DFT results

formula, symmetry, system, theory, remark, substitution energy [eV]
MgZnO2, C2/m, "Al substituting for Zn (site 1 of 2), 1 in 9", PBE+D3(BJ), doubtful: it includes the strain energy of another functional's geometry, -1.72
trigonal InAl2N3, "P3m1, No. 156", "substitutional Si on the Al site (Si_Al) (site 2 of 4), substituted fraction x = 1/12", PET-OMat-S+D3(BJ) (machine-learned potential), -, 0.98
Y2Pt2BiSb, R3m, "Si substituting for Sb, 1 in 4", PET-MAD-S 1.6 (machine-learned potential), -, 0.94
orthorhombic Hf3ZrO8, "Amm2, No. 38", "substitutional Nb on the Hf site (Nb_Hf) (site 1 of 2), substituted fraction x = 1/6", PET-OMat-S+D3(BJ) (machine-learned potential), -, 3.98
beta-Si3N4, "P63/m, No. 176", "substitutional C on the N site (C_N) (site 1 of 2), substituted fraction x = 1/24", r²SCAN+rVV10, doubtful: it includes the strain energy of another functional's geometry, 3.70
trigonal Co2NiSi6, "P-3m1, No. 164", "substitutional As on the Si site (As_Si) (next to 4 Co), substituted fraction x = 1/24", optB88-vdW, doubtful: it includes the strain energy of another functional's geometry, 0.88
cubic Ga4PN3, "P-43m, No. 215", "substitutional Se on the N site (Se_N), substituted fraction x = 1/12", PBE, doubtful: it includes the strain energy of another functional's geometry, -0.03
Mg3Hg2ZnS6, P3m1, "Li substituting for Hg (site 1 of 2), 1 in 6", r²SCAN+D3(BJ), -, -1.13
trigonal In3NPAs, "P3m1, No. 156", "substitutional S on the N site (S_N), substituted fraction x = 1/4", rSCAN, doubtful: it includes the strain energy of another functional's geometry, -2.63
IrPt3Si4, Pm, "Zn substituting for Si (site 4 of 4), 1 in 16", r2SCAN, doubtful: it includes the strain energy of another functional's geometry, 0.19
CsTlClBr, P4mm, "Pb substituting for Tl, 1 in 8", LDA, doubtful, 1.44
hexagonal Pt2Si3, "P63/mmc, No. 194", "substitutional Fe on the Pt site (Fe_Pt), substituted fraction x = 1/12", SevenNet-0 (machine-learned potential), -, 0.10
monoclinic TiNb2N3, "P21/m, No. 11", "substitutional Hf on the Ti site (Hf_Ti), substituted fraction x = 1/4", r²SCAN+D3(BJ), doubtful: it includes the strain energy of another functional's geometry, 0.10
orthorhombic CdInAlO4, "Imma, No. 74", "substitutional Ga on the Cd site (Ga_Cd), substituted fraction x = 1/4", r2SCAN, doubtful: it includes the strain energy of another functional's geometry, 0.10
HfZrTi2O8, Pmm2, "F substituting for O (site 4 of 8), 1 in 16", r2SCAN, doubtful: it includes the strain energy of another functional's geometry, 0.20
alpha-AuSe, -, "substitutional P on the Se site (P_Se) (site 1 of 2), substituted fraction x = 1/12", r2SCAN, doubtful: it includes the strain energy of another functional's geometry, 0.84